Computed values

Q: What does MACE-MPA-0 (machine-learned potential) give for CsNa2SbSe4 (space group I-42m, #121)?
A: The shear modulus (Hill average) is 8.15 GPa, the Young's modulus (Hill average) is 20.92 GPa, the elastic constant C11 is 30.80 GPa, the elastic constant C12 is 13.01 GPa, the elastic constant C13 is 9.84 GPa and the elastic constant C33 is 21.57 GPa.

Q: What does HSE06 give for AgSc2AlO5 (space group P3m1)?
A: The calculated smallest direct gap is 1.472 eV and the median energy of the optical transitions is 8.623 eV.

Task: estimate the r²SCAN result for InAl4P4Sb (space group R3m, #160) (+3% isotropic strain within the (0001) plane).
Answer: mean electron mass 0.38 electron masses

Task: estimate the PET-OMat-S (machine-learned potential) result for Zr2InGe (space group P4/mmm, #123).
Answer: volume 20.7 Å³ per atom

Q: What does rVV10 give for Fe2Ni9Si (space group P4/mmm, #123)?
A: The net moment is 0.84 μB per atom.

Q: What does SevenNet-l3i5+D3(BJ) (machine-learned potential) give for Li2N2C2SO (space group Pm, #6) (remark: without LO-TO splitting)?
A: The top optical phonon is 2235 cm⁻¹.

Task: estimate the HSE12 result for FeBi3O7 (space group C2221) (remark: not the ground state).
Answer: largest spin moment on one atom 3.816 μB

Q: What does PET-OMAD-S (machine-learned potential) give for Ga3B3As4Bi2 (space group P3m1) (+1.5% uniaxial strain along [11-20])?
A: The volume is 20.5 Å³ per atom.